Calculated properties

r²SCAN on HSE06 geometries gives N on O's site in MgO [Fm-3m] (charge +2, spin 1/2, about C2v symmetry, nucleus: Mg with 5 O at 2.01 to 2.11 Å and 1 N at 2.33 Å, 2.33 Å from the atom with the most spin, mean of 2 alike) (remark: this charge is never the stable one; the isotropic part lacks core polarization) a ²⁵Mg Fermi contact term a_iso of -0.26 MHz and a b(²⁵Mg) = (A∥ − a)/2 of -0.97 MHz.